Crystal	Space group	System	Theory	Result
β-SiC	-	vanadium substitutional on carbon	DD-RSH-CAM	minimum V–C interatomic distance in charge state +3 2.00 Å; V dopant offset from the lattice site at q = +3 1.54 Å; minimum V–C interatomic distance in charge state +2 2.01 Å; V dopant offset from the lattice site at q = +2 1.48 Å; minimum V–C interatomic distance in charge state +1 2.12 Å; V dopant offset from the lattice site at q = +1 1.30 Å
C	No. 227	substitutional vanadium impurity	r2SCAN meta-GGA	minimum V–C interatomic distance in charge state +1 1.75 Å; V dopant offset from the lattice site at q = +1 0.53 Å